Calculations on gaseous InCl(NH3)⁺ (doublet, cation of: amminechloroindium) with ωB97X-D3(BJ) yield a Hirshfeld charge on the In atom of 0.77 e, a Hirshfeld charge on the Cl atom of -0.15 e, a Hirshfeld charge on the ammine ligand of 0.38 e, a Hirshfeld spin population on the In atom of 0.72, a Hirshfeld spin population on the Cl atom of 0.18 and a Hirshfeld spin population on the ammine ligand of 0.10.

With transition-state theory on optB88-vdW//r²SCAN+rVV10, we obtain for the reaction NH2* + Si(nBu)(OH)3 → C4H11O3Si* + NH3 (Si(nBu)(OH)3 = butyltrihydroxysilane) on NH2/NH-terminated amorphous Si3N4 (4.3 NH2/nm², 4.3 NH/nm²) (1.16 nm² cell, gas at 10 Pa) (remark: r2SCAN+rVV10 missed its lab check on sticking probabilities; its edge-sharing tetrahedra may be unusually reactive; one patch of a glass that a learned potential made; the slab has a lower form; with estimated vibrations) a log10 of the net rate per site in s⁻¹, ignoring competing reactions (150 °C) of -0.6, a log10 of the net rate per site in s⁻¹, ignoring competing reactions (250 °C) of -0.1, a log10 of the net rate per site in s⁻¹, ignoring competing reactions (350 °C) of -0.7 and a log10 of the net rate per site in s⁻¹, ignoring competing reactions (450 °C) of -1.1.

Calculations on phosphorus at an interstitial site (P(i)) in rhombohedral YOF (R-3m, no. 166) (with the pure elements as reservoirs) with rev-vdW-DF2 with HSE06 band edges (remark: a lower state may be missing; not checked against measurements) yield a formation energy with Fermi level in mid gap of 5.16 eV and a most stable charge with Fermi level in mid gap of 1 e.

With r²SCAN + T-matrix and Boltzmann transport, we obtain for Sb on Zn's site in wurtzite ZnO (P63mc) (charge +3, no free-carrier scattering, 1e20 defects/cm³, 300 K, relaxation-time approximation) (remark: this method missed its lab check on dopants that give free carriers; the defect's scattering is probably a little low; the change in the bonds probably reaches beyond the atoms calculated) a phonon frequency (below which 50% of the heat is carried) of 2.0 THz and a phonon mean free path (below which 50% of the heat is carried) of 64 nm.

With HSE06 on r²SCAN+rVV10 geometries, we obtain for MgO:Be (rock salt, 6 Be_Mg in 16 f.u.) (lowest arrangement found, stress-free) (remark: not checked against measurements; the rock-salt cell is probably only metastable; the rock-salt cell is far from its ideal form) an energy relative to 0.625 rock-salt MgO + 0.375 wurtzite BeO of 303.8 meV per formula unit.

Calculations on cobalt at an interstitial site (Co(i)) in zincblende GaAs (F-43m, no. 216) with DD-RSH-CAM (remark: a lower state may be missing; a charge may not be stable; a further charge may be stable; this method missed its lab check) yield a highest stable charge of 2 e.

With HISS, we obtain for substitutional sulfur on the oxygen site (S(O)) in bixbyite In2O3 (net spin 1 μB at charge +1 and 0 μB at charge 0) (remark: one charge is never the lowest (negative U); the host also self-traps holes; from an extrapolated curve; such barriers missed their lab check, and real ones can be far lower) a classical capture barrier from the configuration-coordinate curves (hole capture at charge 0) of 0.06 eV.

Calculations on gaseous HfCl3(OH) (name: trichloro(hydroxo)hafnium) with ωB97M-V//ωB97X-D3(BJ) yield a Hf 5d share of the extra electron's orbital in the relaxed anion of 58 %, a Hf 6s share of the extra electron's orbital in the relaxed anion of 26 %, a Cl 3p share of the extra electron's orbital in the relaxed anion of 7 %, a share of the extra electron's orbital in the relaxed anion that lies outside the free atoms' occupied shells of 8 % and a root-mean-square radius of the extra electron's orbital in the relaxed anion of 1.8 Å.

With RPBE//rev-vdW-DF2, we obtain for Mo(C6H6)(NH2) adsorbed on Mo/N-terminated β-Mo2N(001) (remark: the same calculation in rev-vdW-DF2 missed its lab check) a formation energy (against Mo(s), CH4(g), NH3(g) and H2(g)) of 7.08 eV.

With LAK on r²SCAN geometries, we obtain for an O atom (bonded to 1 In, 1 Ga and 2 Zn; 3.07 Å from the defect) at an O vacancy holding two H (charge +2; as one H on metal and a hydroxyl; the missing O was bonded to 1 In, 1 Ga and 2 Zn; nearest metals Ga at 1.9 Å, Zn at 2.1 Å, Zn at 2.5 Å, In at 2.6 Å and Ga at 3.5 Å) in a-InGaZnO4 (cooling rate 3 K/ps) (remark: such values missed their lab check; a learned potential made the glass; includes a lasting rearrangement of the glass) a quadrupole coupling C_Q of ¹⁷O of 2.32 MHz.

Calculations on the gas-phase dissociation VMe2⁺ (rearranged) → VMe + CH3⁺ with ωB97M-V//ωB97X-D3(BJ) (remark: not checked against measurements) yield a dissociation energy at 0 K of 5.75 eV.

With PBEsol on r²SCAN+rVV10 geometries, we obtain for a vacuum-separated ZrO2 (001) slab containing 6 cation planes and constructed from the non-centrosymmetric orthorhombic structure (space group Pca2_1) (polar axis c, 1×2 cell, with 2 × (OH⁻ added on the positive face and H⁺ added on the negative face), doped with 2 N for O and 1 O vacancy per 53 Å² cell, dopants in the middle layers) (remark: not checked against measurements; the doped film is only metastable; sensitive to the arrangement of H; its sign can depend on which middle layer the dopants took) a change on doping in the vacuum-level step (polarization's positive face minus polarization's negative face) of 0.15 eV.

Calculations on the etch step (*O)3Si(OH) + H2O(g) → (*O)2Si(OH)2 + *OH (H2O breaking the Si-O back bond) on amorphous SiO2 with 2.1 OSiMe3 and 2.1 OH per nm² (at the Si that starts bonded to O at 1.60, O at 1.61, O at 1.62 and O at 1.65 Å, whose 1.65 Å bond breaks, 1.45 nm² cell) with r²SCAN+rVV10 (remark: one patch of a glass that a learned potential made; one site of one small amorphous model; charges from the smooth valence density) yield a total Bader charge of the atoms that came from the gas (at the transition state) of -0.04 e and a total Bader charge of the atoms that came from the gas (with the products adsorbed) of -0.14 e.

With B3LYP-D4/C-PCM, we obtain for the first transition state in the aqueous oxidation of the Si-Ge bond of SiH2(OH)-Ge(GeH3)3 (a cluster model of SiGe) by peracetic acid (3 further explicit waters, etchant at 1 mol/L, multistep oxidation; at this point: Si-O forms and H transfer) a Si-Ge distance (bond to the leaving group) of 2.420 Å, a magnitude of the imaginary frequency of 92 cm-1, a Si-O distance (forming bond) of 2.088 Å and an angle between the forming bond and the bond to the leaving group of 90 degrees.

With r2SCAN, we obtain for an O atom (neighbours Ga at 1.83 Å (which has 4 O), Ga at 1.89 Å (4 O), Zn at 1.92 Å (4 O); 2.41 Å from the defect) at an O vacancy (charge 0; the missing O was bonded to 3 Ga; nearest metals Ga at 1.5 Å, Ga at 1.7 Å, Ga at 2.6 Å, Ga at 3.4 Å and Zn at 3.4 Å) in amorphous In-Ga-Zn oxide (In:Ga:Zn = 1:2:1) (remark: such values missed their lab check; a learned potential made the glass) a quadrupole coupling C_Q of ¹⁷O of 4.94 MHz and a field-gradient asymmetry η of 0.52.

With DD-r²SCAN, we obtain for substitutional fluorine on the oxygen site adjacent to substitutional fluorine on the oxygen site (F(O)–F(O)) in monoclinic HfO2 (in its lowest form at each charge) (remark: not checked against measurements) a lowest principal value of the elastic dipole (positive if it expands the crystal) (charge 0) of -9.5 eV, a middle principal value of the elastic dipole (positive if it expands the crystal) (charge 0) of 0.5 eV and a highest principal value of the elastic dipole (positive if it expands the crystal) (charge 0) of 2.2 eV.

Calculations on the band of the symmetric N-H stretch of NH2 bonded to Si (one mode per cell) at the reacting site after the step N-H* + SiMe3(NMe2) → N-SiMe3* + HNMe2 on Si(100)-(2×1) with 0.5 ML NH2 and 0.5 ML H (one of each on every dimer, NH2 all on one side of the row) (1.2 nm² cell) with r²SCAN+rVV10 (remark: not checked against measurements; this method's intensities are noisy on Si and Ge, and weak ones by twofold or more; the product may have lower forms) yield an infrared intensity (per cell, field normal to the surface) of 0.2 km/mol.

With PBEsol + Boltzmann transport with a constant mean free path, we obtain for LiIrIn2 (Fm-3m) (r2SCAN structure) (remark: not checked against measurements) a transverse orbital magnetoresistance Δρ/ρ (averaged over three axes, with field times mean free path at 100 T nm) of 0.39 %, a transverse orbital magnetoresistance Δρ/ρ (averaged over three axes, with field times mean free path at 1000 T nm) of 15 %, a longitudinal orbital magnetoresistance Δρ/ρ (averaged over three axes, with field times mean free path at 100 T nm) of 0.33 % and a longitudinal orbital magnetoresistance Δρ/ρ (averaged over three axes, with field times mean free path at 1000 T nm) of 11 %.

With HSE06 ΔSCF, we obtain for a Ga atom (bonded to 4 N at 1.95 to 1.96 Å; 6.0 Å into the Al0.25Ga0.75N from the interface at the Ga face (0001) of Al0.25Ga0.75N) in a stack of Al2O3 on Al0.25Ga0.75N(0001) (remark: atoms' shifts narrowly missed their lab check; one small model of the interface; the glass has partly ordered) a core-level Ga 2p binding-energy shift (relative to the mean line inside the Al0.25Ga0.75N) of 0.01 eV.

Calculations on the aqueous cleavage of the Si-O bond of Si(CH(CH3)2)(OH)2-OSiH3 (a cluster model of a low-k film or a silane's monolayer) by water (3 further explicit waters, in pure water, associative path) with LC-ωPBE-D3(BJ)/SMD//B3LYP-D4 (remark: this method missed its lab check; in ωB97M-V/SMD it lies below a neighboring minimum, so is no barrier from that side) yield a Gibbs energy of the first transition state relative to the separated reactants (Si-O forms and 2 H transfers, 25 °C) of 105.9 kJ/mol and a Gibbs energy of the second transition state relative to the separated reactants (Si-O breaks and H transfer, 25 °C) of 104.3 kJ/mol.

Calculations on a single gas-phase pair of neutral Fe and Ru atoms (lowest electronic state found, head-on collision, by centre-of-mass energy) with scalar-relativistic Hartree-Fock (remark: not checked against measurements) yield a distance of closest approach (at 3000 eV) of 0.4216 Å.

With CCSD(T)//ωB97X-D3(BJ), we obtain for the gas-phase dissociation SiMeCl3 → SiCl3 + CH3 (remark: not checked against measurements) a bond dissociation energy at 0 K of 4.02 eV.

Calculations on an O atom (bonded to 1 In, 1 Ga and 1 Zn; 3.82 Å from the defect) at an O vacancy (charge +2; the missing O was bonded to 3 In and 1 Ga; nearest metals Ga at 2.2 Å, In at 2.3 Å, In at 2.4 Å, In at 2.5 Å and Zn at 3.2 Å) in amorphous multicomponent oxide with In, Ga and Zn cations in a mole ratio of 3:1:2 with r2SCAN (remark: not checked against measurements; a learned potential made the glass; without the cell's charged background, about 0.2 eV higher per unit of positive charge; with the core hole its sign may differ) yield an initial-state O 1s binding-energy shift (relative to its element's mean in the defect-free film) of 0.27 eV and an initial-state O 1s binding-energy shift (relative to the same atom without the defect) of 0.06 eV.

Calculations on the reaction NH3(g) + H* → NH2* + H2(g) (exchange with a surface group; the molecule's H atom bonds to the surface group's H atom, and the rest of the molecule stays on the surface) at a surface Al atom on H-terminated AlN(0001) (H on three top atoms in four, 1.00 nm² cell) with rev-vdW-DF2//r²SCAN+rVV10 (remark: not checked against measurements) yield an adsorption energy before reaction (negative if bound) of -2.52 eV, a reaction energy (from the separated reactants to the separated products) of -1.46 eV, a reaction energy (from the separated reactants to the adsorbed products, before desorption) of -1.77 eV and a desorption energy of the gaseous product of 0.31 eV.

Calculations on the FeI2⁻ + CO channel of dissociative attachment to FeI2(CO) in the gas phase with ωB97M-V//ωB97X-D3(BJ) (remark: not checked against measurements) yield a thermochemical threshold energy at 0 K of -1.99 eV.

With r²SCAN+rVV10, we obtain for the reaction O-H* + ZnEt2 → O-ZnEt* + C2H6 (ZnEt2 = diethylzinc) on a-Al2O3 (7.2 OH/nm²) (1.11 nm² cell) (remark: one patch of a glass that a learned potential made; the slab has a lower form) a Bader charge of the reacting H atom at the transition state of 0.46 e, a Bader charge of the reacting Zn atom at the transition state of 0.96 e and a Bader charge of the reacting C atom at the transition state of -0.41 e.

With ωB97M-V/SMD//B3LYP-D4 with no outer waters, we obtain for [Au(C6H4N3)(H2O)] in water (linear, singlet, ligand bound by 1 ring N; ligand, in any protonation state: benzotriazole) an intrinsic atomic orbital charge on Au of 0.51 e, an intrinsic atomic orbital charge on the benzotriazole ligand of -0.69 e, an intrinsic atomic orbital charge on the water ligand of 0.18 e and an intrinsic atomic orbital charge on the most positive H of 0.453 e.

Calculations on a C atom (bonded to 3 H and Al) of intact adsorbed AlMe2(OiPr) on adsorbate-free Rh (111) facet (coverage 1.01 per nm²) with r²SCAN ΔSCF on r²SCAN+rVV10 geometries (remark: not checked against measurements; partly dissociated, with a bond stretched by over 18%; at best metastable, as a reacted form is lower) yield a core-level C 1s binding-energy shift (relative to C bonded to 3 H and Al in gaseous AlMe2(OiPr), after adding the adsorbate-free surface's work function) of -1.21 eV, an initial-state part of the C 1s shift (relative to C bonded to 3 H and Al in gaseous AlMe2(OiPr), after adding the adsorbate-free surface's work function) of 0.73 eV and a final-state (screening) part of the C 1s shift (relative to C bonded to 3 H and Al in gaseous AlMe2(OiPr), after adding the adsorbate-free surface's work function) of -1.94 eV.

With rev-vdW-DF2, we obtain for HCN* → CH* + N* on the Al-terminated Al3Ta(110) surface (remark: this method missed its lab check) an activation barrier from the adsorbed reactant of 0.61 eV and an energy of the transition state relative to the gas-phase reactant of -0.72 eV.

Calculations on the reaction O-H* + TiCl4 → O-TiCl3* + HCl at a full inhibitor layer of aniline (bound by aniline + OH* → C6H6N* + H2O; 2.7 per nm²), less one molecule per cell, on a-TiO2 (4.1 OH/nm²) (1.46 nm² cell) with rev-vdW-DF2//r²SCAN+rVV10 (remark: not checked against measurements; one patch of a glass that a learned potential made) yield a transition-state energy (relative to the separated reactants) of -0.79 eV, an activation barrier (from the adsorbed state) of 0.84 eV, a shift of the transition-state energy by the inhibitor (inhibited less uninhibited surface, each at its best site) of 0.01 eV, a reaction energy (from the separated reactants to the adsorbed products) of -1.03 eV and a reaction energy (from the separated reactants to the separated products) of -0.70 eV.

Calculations on Cu(N) Σ11 (113)/[1-10] symmetric tilt grain boundary, fcc Cu host with N at the boundary (one solute atom per 0.85 nm²) with r2SCAN (remark: this method missed its lab check) yield a segregation energy from an interstitial site in bulk Cu (negative if bound) (most stable site) of -0.61 eV.

Calculations on Heusler MgNi2In (Fm-3m, no. 225) ((111) top surface, current along [10-1], single crystal with fully diffuse surfaces) with r²SCAN + a Boltzmann size-effect model (remark: not checked against measurements; its bulk resistivity comes from a calculation that missed its lab check) yield a square-wire resistivity at 295 K (5 nm wide) of 24.0 μΩ cm, a square-wire resistivity at 295 K (10 nm wide) of 15.3 μΩ cm and a square-wire resistivity at 295 K (20 nm wide) of 10.8 μΩ cm.